Simulation summary

| formula | symmetry | theory | remark | ω_max(Γ) [cm-1] |
|---|---|---|---|---|
| Pt2HfS2Se4 | C2/m, monoclinic | SevenNet-l3i5+D3(BJ) (machine-learned potential) | without LO-TO splitting | 312 |
| Al4Ni5Zr | P4/mmm, tetragonal | GGA-PBEsol | without LO-TO splitting | 374 |
| Ba2IrNiZn6 | R-3m | MACE-MPA-0 (machine-learned potential) | without LO-TO splitting | 256 |
| Co8Fe | I4/mmm, tetragonal | MEAM (force field) | without LO-TO splitting | 273 |
| HfScN | P3m1, trigonal | GGA-PBEsol | without LO-TO splitting | 514 |
| Ag3CaSr2 | P-3m1, trigonal | GGA-PBEsol | without LO-TO splitting | 161 |
| ZnSc4 | I4/mmm, tetragonal | GGA-PBEsol | without LO-TO splitting | 208 |
| SrZn2AlSi | I4mm | GGA-PBEsol | without LO-TO splitting | 374 |
| CaIrNiP2 | I-4m2 | PET-OMat-S (machine-learned potential) | without LO-TO splitting | 351 |
| AlZnCa6 | I4/mmm, tetragonal | PET-OMat-S (machine-learned potential) | without LO-TO splitting | 206 |
| K2MnGeF6 | R-3 | GGA-PBEsol | without LO-TO splitting | 433 |
| RuW2Se4 | P-1, triclinic | PET-OMAD-S (machine-learned potential) | without LO-TO splitting | 289 |
| NiPdCo2 | P-6m2, hexagonal | GGA-PBEsol | without LO-TO splitting | 306 |
| Sc5Bi4Se | I4/mmm | GGA-PBEsol | without LO-TO splitting | 239 |
| ZnTiMg | P4/nmm, tetragonal | GGA-PBEsol | without LO-TO splitting | 270 |
| ordered ZrIn0.5Al0.5 | I4/mmm, tetragonal | GGA-PBEsol | without LO-TO splitting | 260 |
| PdRhAs | P4/nmm, tetragonal | GGA-PBEsol | without LO-TO splitting | 295 |
| Fe4HfGe2 | P42/mnm, tetragonal | SevenNet-l3i5 (machine-learned potential) | without LO-TO splitting | 297 |
| AlZnPd4Zr2 | P-3m1, trigonal | PET-OMat-S (machine-learned potential) | without LO-TO splitting | 304 |
| AlCo2Ru | Fm-3m, cubic | r2SCAN meta-GGA | without LO-TO splitting | 325 |
| Ni4Ru | Immm, orthorhombic | SevenNet-0 (machine-learned potential) | without LO-TO splitting | 257 |
| SnIrSc | P-62m, hexagonal | GGA-PBEsol | without LO-TO splitting | 247 |
| Ga3RuSr2 | P63/mmc, hexagonal | PET-OMAD-S (machine-learned potential) | without LO-TO splitting | 205 |
| NiPt2Si4 | R-3m, rhombohedral | GGA-PBEsol | without LO-TO splitting | 371 |
| Cu2Pd5Hf | I4/mmm, tetragonal | PET-OMat-S (machine-learned potential) | without LO-TO splitting | 211 |
| YHOSe | P21/m | SevenNet-l3i5+D3(BJ) (machine-learned potential) | without LO-TO splitting | 3574 |
| NaRuPb2O6 | P21/c | GGA-PBEsol | doubtful; without LO-TO splitting | 615 |
| InZrSc | P63/mmc, hexagonal | GGA-PBEsol | without LO-TO splitting | 230 |
| Ag2SiAs2 | I-42d | MACE-MPA-0 (machine-learned potential) | without LO-TO splitting | 386 |
| CrScAs2 | R-3m, rhombohedral | SevenNet-l3i5 (machine-learned potential) | without LO-TO splitting | 217 |
| CaOBr | C2/m, monoclinic | MACE-MPA-0+D3(BJ) (machine-learned potential) | without LO-TO splitting | 968 |
| W3Si4 | I4/mmm | PET-MAD-S 1.6 (machine-learned potential) | without LO-TO splitting | 436 |